Calculated properties

When an inhibitor layer of (dimethylamino)trimethylsilane (bound by SiMe3(NMe2) + H* → SiC3H9* + C2H7N) on a-Al2O3 slab with 7.2 surface OH per nm² (in-plane cell area 1.11 nm²) is calculated with HSE06-D3(BJ)//r²SCAN+rVV10 (remark: r2SCAN+rVV10 missed its lab check on layers' densities and losses; one patch of a glass that a learned potential made; the slab has a lower form), the full-layer coverage, until sites run out or further molecules gain over 0.5 eV less than the first is 2.7 molecules per nm². When Ni(tmeda)Cl2/Si2H6 thermal ALD of NiSi2 on Si-terminated NiSi2(111) (doses: 10 Pa for 2 s then 100 Pa for 10 s, with 5 s purges, tmeda: tetramethylethylenediamine) is calculated with a mean-field microkinetic model on optB88-vdW//rev-vdW-DF2 (worse than guessing on published processes) (remark: this model missed its lab check; growth from the precursor alone may be false; the model has no sink for the precursor's carbon, so any that stays limits growth; some by-products' volatility is assumed; saturation is unsure, as dense layers rebuild the surface; self-limited growth; the amount may depend on the film's assumed reach), the net growth per cycle (GPC) of Ni at 200 °C is 7.1 atoms/nm², the net growth per cycle (GPC) of Si at 200 °C is 13 atoms/nm², the net growth per cycle (GPC) of Ni at 300 °C is 22 atoms/nm², the net growth per cycle (GPC) of Si at 300 °C is 45 atoms/nm², the net growth per cycle (GPC) of Ni at 400 °C is 30 atoms/nm² and the net growth per cycle (GPC) of Si at 400 °C is 59 atoms/nm². We ran DD-r²SCAN on a manganese dopant on a gallium site in beta-Ga2O3 (Ga site surrounded by 6 O atoms averaging 2.00 Å away, m_tot(q = 0) = 4 μB, m_tot(q = -1) = 5 μB) and found that its ΔQ in the one-dimensional configuration coordinate diagram (0/-1) is 2.24 amu^½ Å and its max. atomic displacement, 0/-1 is 0.21 Å. We ran DFT (r2SCAN) on an In atom (bonded to 6 O; 3.97 Å from the defect) at interstitial H (charge +1; as a hydroxyl; nearest metals Ga at 2.4 Å, In at 2.7 Å, Ga at 2.8 Å, Ga at 3.0 Å and In at 3.2 Å) in amorphous indium gallium oxide with an atomic In:Ga ratio of 2:1 (remark: not checked against measurements; a learned potential made the glass; without the cell's charged background, about 0.2 eV higher per unit of positive charge; with the core hole its sign may differ) and found that its initial-state ΔBE(In 1s) vs. the In mean in the defect-free film is 0.10 eV and its initial-state In 1s core-level binding energy shift relative to the same atom in the defect-free structure is -0.04 eV. We ran r²SCAN-D4//ωB97X-D3(BJ) on dissociative ionization of gaseous SnF3I into SnF2I + F⁺ + 2 e⁻ by electron impact (remark: not checked against measurements) and found that its thermochemical threshold E_th(0 K) is 21.98 eV. We ran r²SCAN on PBEsol geometries on a random distribution of silicon vacancies in MoSi2 (molybdenum silicide) in I4/mmm (3.2 defects per 100 lattice sites, i.e. 5% of the Si sublattice) and found that its approx. Mo share of PDOS(E_F) is 94 % and its approx. Si share of PDOS(E_F) is 6 %. We ran DFT (LDA) on rock salt AlN with Mg on 4.17% of the cation sites and Ta on 2.08% of the cation sites (stress-free, one quasi-random Al45Mg2TaN48 cell) (remark: not checked against measurements) and found that its a lattice parameter is 4.034 Å. When N_O in an amorphous-HfO2 stack with TaN(001) electrodes on both sides (in the a-HfO2 dielectric, 8.2 Å from the terminating plane of the electrode at interface 1, first shell of 3 Hf, density per area 8.0×10¹³ cm⁻²) is calculated with hybrid DFT (HSE06) (remark: one site in one model; far spins add noise; not checked against measurements), the defect formation energy, E_F set by the metal electrode, μ from the total energies of the N2 and O2 molecules is 3.08 eV. We ran r²SCAN+rVV10 on Hf(OMe)4 adsorbed on bare θ-TaN(0001), ending in Ta (associative (non-dissociative) adsorption at 1.12 nm⁻²) (remark: partly dissociated, with a bond stretched by over 18%; the surface is metastable, as it has a lower form) and found that its largest C-H bond length change upon adsorption is 0.031 Å. When an O atom (bonded to 1 Ga and 2 Zn; 2.60 Å from the defect) at interstitial H (charge +1; as a hydroxyl; nearest metals Zn at 2.6 Å, In at 2.7 Å, In at 2.8 Å, Ga at 3.2 Å and Ga at 3.2 Å) in low-density a-InGaZnO4 (ρ = 5.53 g/cm³) is calculated with LAK on r²SCAN geometries (remark: such values missed their lab check; a learned potential made the glass; includes a lasting rearrangement of the glass), the NQCC C_Q for ¹⁷O is 4.32 MHz. When the gas-phase dissociation SiH2Me2 → SiH2Me + CH3 is calculated with ωB97M-V//ωB97X-D3(BJ) (remark: not checked against measurements), the bond dissociation energy at 0 K is 3.90 eV. When an O atom (bonded to 3 In and 1 Zn at 2.02 to 2.52 Å) in amorphous multicomponent oxide with In, Ga and Zn cations in a mole ratio of 2:1:1 (defect-free, melt-quenched sample 2) is calculated with DFT (r2SCAN) (remark: such values missed their lab check; a learned potential made the glass), the NQCC C_Q for ¹⁷O is 3.28 MHz and the asymmetry η_Q of the quadrupole coupling tensor is 0.05. We ran transition-state theory on ωB97M-V//r²SCAN+rVV10 on the reaction O-Sn(NMe2)3* + NH2 → O-Sn(NMe2)2(NMeCH2)* + NH3 (hydrogen abstraction by a radical; following O-H* + Sn(NMe2)4 → O-Sn(NMe2)3* + HNMe2; the grafted Sn is bonded to one O of the surface) on alpha-cristobalite SiO2 (101) surface, single silanol coverage 4.9 /nm² (in-plane supercell area 1.63 nm²) (remark: not checked against measurements; a lower path may exist; depends on whether the radical takes a hydrogen bond) and found that its log10(rate/s⁻¹) per free site from the gas at 1 Torr, 100 °C is 1.3, its log10(rate/s⁻¹) per free site from the gas at 1 Torr, 200 °C is 1.7, its log10(rate/s⁻¹) per free site from the gas at 1 Torr, 300 °C is 2.0 and its log10(rate/s⁻¹) per free site from the gas at 1 Torr, 400 °C is 2.2. When the gas-phase reaction BCl2(iPr-amd) → BCl2 + iPr-amd (iPr-amd: N,N'-diisopropylacetamidinato) is calculated with a collision-limit estimate on r²SCAN-D4//PBE0-D3(BJ) (remark: not checked against measurements), the upper limit of log10 k∞ (k∞ in s⁻¹) at 200 °C is -33.1, the upper limit of log10 k∞ (k∞ in s⁻¹) at 300 °C is -23.7 and the upper limit of log10 k∞ (k∞ in s⁻¹) at 400 °C is -17.1. We ran PBEsol (partly with r²SCAN force constants) + T-matrix and Boltzmann transport on Ti on Ga's site in zinc-blende GaP in F-43m (charge +1, no free-carrier scattering) (remark: the same calculation in r2SCAN missed its lab check on dopants that give free carriers; the defect's scattering is probably a little low; from a small supercell, whose images affect the defect strongly) and found that its κ_lat(300 K) at a defect concentration of 1×10¹⁷ cm⁻³ is 96.7 W m⁻¹ K⁻¹, its lattice thermal conductivity at 300 K for a defect concentration of 1 × 10¹⁸ cm⁻³ is 94.3 W m⁻¹ K⁻¹, its lattice heat conductivity for 1 × 10¹⁹ defects per cubic centimeter at 300 K is 78.2 W m⁻¹ K⁻¹, its lattice thermal conductivity (LTC) with 1 × 10^20 defects/cm^3 at T = 300 K is 41.2 W m⁻¹ K⁻¹ and its phononic thermal conductivity at 300 K with 1 × 10²¹ defects per cubic centimetre is 16.5 W m⁻¹ K⁻¹. We ran a collision-limit estimate on ωB97M(2)//PBE0-D3(BJ) with Lindemann falloff on the gas-phase reaction Al(CH3)F2 → Al(CH3)F + F (remark: not checked against measurements) and found that its log10 of the upper-bound rate coefficient in s⁻¹ (300 °C, 100 Pa N2 buffer gas) is -42.5. We ran RPBE//rev-vdW-DF2 on SiH2OH adsorbed on Si-terminated tetragonal WSi2(112) (remark: the same calculation in rev-vdW-DF2 missed its lab check; some starts fell apart, so it may be short-lived) and found that its formation energy relative to H2O(g), SiH4(g) and H2(g) is -0.92 eV. When dissociation of adsorbed CH3C(CH2)NCHC into CH3C(CH)NCHC* and H* on Si-terminated CoSi2(111) is calculated with r²SCAN+rVV10//rev-vdW-DF2 (remark: the same calculation in rev-vdW-DF2 missed its lab check), the E_a from the adsorbed reactant is 0.24 eV. We ran r²SCAN+rVV10 on the etch step *RuOF + *F → RuOF2(g) (the Ru is an adatom, and takes F from the terrace) on Ru(0001) with a terrace F density of 1.0 per nm² (1.01 nm² slab cell) (remark: not checked against measurements) and found that its ΔE to the adsorbed final state, prior to desorption is 0.15 eV. When TiO2:Y,Ta (rutile, 1 Y_Ti + 1 Ta_Ti in 16 f.u.) (lowest-energy configuration found, relaxed at zero stress, space group Cm, ideal rutile axes a ≤ b, single domain, clamped, 0 K) is calculated with r²SCAN+rVV10 with PBEsol's Born charges and ε∞ (remark: this method missed its lab check; the rutile cell can't hold a distortion that may lower it; a very soft mode makes the permittivity uncertain along one axis; functionals disagree on how polar it is; the cell is polar, so this may be a frozen ferroelectric's response; undoped rutile TiO2 comes out much too soft), the average total (electronic + ionic) dielectric constant is 387, the static dielectric tensor component ε_aa is 427, the static permittivity in the b direction is 427 and the c-axis static dielectric constant is 309. We ran PBE0-D3(BJ) on r²SCAN+rVV10 geometries on the reaction Hf-O + HCl → Hf-Cl + H-O of one molecule with one Hf-O bond in amorphous HfSiO4 network (at one representative 2.16 Å Hf–O bond, attacked Hf coordinated by 7 O, leaving O by 1 Si and 2 Hf at 91° and 137° to that bond) (remark: a learned potential made the glass; the attacked bond doesn't fully break) and found that its theoretical HOMO–LUMO gap of the transition-state cell at Γ is 6.75 eV and its theoretical band gap E_g of the simulation cell (Γ point, product) is 6.70 eV. We ran r²SCAN+rVV10 on the reaction O-H* + Mo(PhEt)2 → O-Mo(PhEt)(PhEt·H)* (Mo(PhEt)2 = bis(ethylbenzene)molybdenum) on a-TiO2 slab with 4.1 surface OH per nm² (in-plane cell area 1.46 nm²) (remark: this method missed its lab check on barriers; a lower path may exist; a spin crossing wasn't calculated; a structure isn't fully relaxed; an electron probably moves on adsorption; its electronic state is in doubt; one patch of a glass that a learned potential made; the adsorbed molecule is an ion; the path was followed in a higher electronic state) and found that its activation barrier relative to the adsorbed state is 1.55 eV. When heavily In-doped Si3Ge (P-4m2) with 1.56% substitution on the Ge sublattice (1.9×10²⁰ cm⁻³) (chemically ordered alloy, periodic neutral impurities, r2SCAN lattice of the undoped host) is calculated with DFT (r2SCAN) (remark: the same calculation in HSE06 missed its lab check), the SOC-induced change in optical effective mass (undoped host, rigid bands, same hole concentration) is 13 %. We ran DFT (LDA) on Hf0.5Zr0.5O2, tetragonal, S.G. P42/nmc, 18.8% of cation sites occupied by Ti (fully relaxed, single Hf13Zr13Ti6O64 SQS) (remark: not checked against measurements; the tetragonal cell is distorted, and is tetragonal only on average; the cell is held, and may deform if free) and found that its mean optical dielectric constant is 5.65.